First-principles data

Hg<sub>3</sub>PI<sub>3</sub> [Pm]
functional: r²SCAN+rVV10
avg. Bader charge (Hg): 0.36 e
avg. Bader charge (P): -0.11 e
avg. Bader charge (I): -0.33 e